First-principles data

AM05 run on beta-zinc diphosphide, palladium replacing phosphorus (Pd_{P}) (site 4 of 4), doped with 6.25% palladium (remark: doubtful) finished: net spin moment of the cell = 0.035 μB, largest spin moment on one atom = 0.005 μB
BEEF-vdW run on monoclinic Hf2S3Se (space group P21/m), neutral sulfur monovacancy (V_{S}) (site 2 of 3), 24-atom supercell (remark: doubtful: the moment doesn't fit the electron count, so bands are partly filled on this k-mesh) finished: net spin moment of the cell = 1.751 μB, largest spin moment on one atom = 0.276 μB
r2SCAN+rVV10 run on ZrP2S6 (space group P42/m), Pb substituting for P, 1 in 8 finished: net spin moment of the cell = 1 μB, largest spin moment on one atom = 0.360 μB
PBEsol run on rhombohedral NaAl11N12 (sodium aluminum nitride) (space group R3), far configuration (remark: doubtful: the cell, or its vacuum, may be too small for this result) finished: net spin moment of the cell = 2 μB, interaction energy of the pair (negative for attraction) = -1.069 eV